Within DD-PBE0 on HSE06 geometries, a complex of Ge replacing In and N replacing O in bixbyite In₂O₃ (charge +1, spin 1/2, on the In site with 6 O at a mean 2.18 Å, about C1 symmetry, nucleus: In with 5 O at 2.10 to 2.26 Å and 1 N at 2.50 Å, 2.5 Å from the atom with the most spin) (remark: this charge is never the stable one; the isotropic part lacks core polarization) is found to have an indium-115 isotropic HFC constant of -194 MHz and an anisotropic ¹¹⁵In hyperfine interaction constant b (A∥ = a + 2b) of 12.8 MHz.